Calculated properties

Q: What does r2SCAN+rVV10 give for In2Li2Rh3 (R-3m)?
A: The density is 8.69 g/cm³, the cohesive energy is 4.05 eV/atom and the states at Fermi level is 0.59 per eV per atom.

Q: What does HSE give for O3SrTe (P213)?
A: The calculated least direct gap is 5.23 eV.

Task: estimate the GGA-PBE result for NiPV2 (I-4).
Answer: magnetic moment 0.0 μB/atom

Task: estimate the r²SCAN result for Cl2CuFH (Pnma).
Answer: formation energy -1.0 eV/atom

Task: estimate the r2SCAN+rVV10 result for Br6PdTl2 (Fm-3m).
Answer: volume 29 Å³/atom

Q: What does r²SCAN give for CuO6Sr2Ta (I4/m)?
A: The volume is 12 Å³/atom.

Q: What does GGA-PBE give for NiBe (Pm-3m)?
A: The bulk modulus is 185 GPa.

Task: estimate the GGA-PBE result for LiPdSc2 (P4/mmm).
Answer: density 4.33 g/cm³, cohesive energy 3.76 eV/atom and states at Fermi level 0.98 per eV per atom

Task: estimate the r²SCAN result for LuNiSi3 (Cmmm).
Answer: bulk modulus 133 GPa

Q: What does GGA-PBE give for La2O7SrTi2 (I4/mmm)?
A: The density is 5.95 g/cm³, the energy above competing phases is 29 meV/atom, the cohesive energy is 6.68 eV/atom and the states at Fermi level is 0.39 per eV per atom.

Task: estimate the r²SCAN result for Ba2O9SrY4 (R3c).
Answer: volume 17 Å³/atom

Task: estimate the r²SCAN result for PbSn3 (P-6m2).
Answer: density 7.51 g/cm³, energy above competing phases 184 meV/atom, cohesive energy 2.97 eV/atom and states at Fermi level 0.49 per eV per atom